Simulation summary

| formula | space group | case | functional | remark | formation energy E$_{f}$ [eV] |
|---|---|---|---|---|---|
| AlBa$_{2}$PPt$_{6}$ | R-3m | point defect Al$_{Pt}^{×}$, 30-site supercell, all Δμ = 0 relative to the elemental phases | PET-MAD-S 1.6 (machine-learned potential) | - | 0.10 |
| ordered Mg$_{0.25}$Zn$_{0.75}$Rh | R-3m | point defect Rh$_{Mg}^{×}$, 32-site supercell, all Δμ = 0 relative to the elemental phases | PBEsol | - | 1.37 |
| La$_{2}$MgOY | P4/mmm | point defect Y$_{Mg}^{×}$, 40-site supercell, all Δμ = 0 relative to the elemental phases | LDA | doubtful: it includes the strain energy of another functional's geometry | 0.30 |
| Al$_{9}$NbTa$_{2}$ | I4/mmm | point defect Al$_{Nb}^{×}$, 48-site supercell, all Δμ = 0 relative to the elemental phases | r2SCAN+rVV10 | - | 3.52 |
| Ba2Sc2Sb2P | I4/mmm | neutral P-on-Sb antisite, 35-atom cell, from the pure elements | HSE06 | doubtful: it includes the strain energy of another functional's geometry | 0.41 |
| RbAuS2O8 | P-1 | neutral O vacancy (site 1 of 4), 36-atom cell, from the pure elements | SevenNet-0 (machine-learned potential) | - | 1.55 |
| Mo$_{5}$Ta$_{3}$ | Im-3m | point defect Ta$_{Mo}^{×}$ (next to 8 Mo), 32-atom cell, Mo-rich growth conditions | PBEsol | - | 0.04 |
| Cd2STe | P3m1 | neutral Te vacancy (site 2 of 3), 36-atom cell, from the pure elements | MS2 | doubtful: it includes the strain energy of another functional's geometry | 2.22 |
| Co$_{8}$Ti | I4/mmm | point defect V$_{Co}^{×}$ (next to 10 Co and 2 Ti), 27-atom cell, Ti-rich growth conditions | SOGGA | doubtful: it includes the strain energy of another functional's geometry | 2.15 |
| Zr2Pd9Cu | P4/mmm | neutral Cu-on-Pd antisite (site 2 of 4), 24-atom cell, from the pure elements | rMS-RPBEl | doubtful: it includes the strain energy of another functional's geometry | 0.64 |
| Cd$_{4}$Hg$_{2}$SSe$_{5}$ | R3 | point defect F$_{i}^{×}$, 24-site supercell, all Δμ = 0 relative to the elemental phases | SevenNet-l3i5 (machine-learned potential) | - | -2.04 |
| Al$_{2}$IrRu$_{3}$Ti$_{2}$ | P4/mmm | point defect Ti$_{Ru}^{×}$ (next to 8 Ti), 32-site supercell, all Δμ = 0 relative to the elemental phases | HSE06 | doubtful: it includes the strain energy of another functional's geometry | 2.74 |
| Ca$_{2}$CrO$_{6}$Ta | C2/m | point defect V$_{Cr}^{×}$, 40-site supercell, all Δμ = 0 relative to the elemental phases | WC | not the ground state; doubtful: it includes the strain energy of another functional's geometry | 6.62 |
| Cu$_{7}$Pt$_{5}$ | C2/m | point defect Cu$_{Pt}^{×}$ (site 3 of 3), 36-atom cell, Pt-rich growth conditions | PBEsol | - | 0.22 |
| Al7P6As | Imm2 | neutral Al-on-P antisite (site 2 of 3), 28-atom cell, from the pure elements | PBEsol+D3(BJ) | doubtful: it includes the strain energy of another functional's geometry | 4.29 |
| AuBiSr$_{2}$ | P4/mmm | point defect V$_{Sr}^{×}$, 32-site supercell, all Δμ = 0 relative to the elemental phases | r2SCAN | - | 2.29 |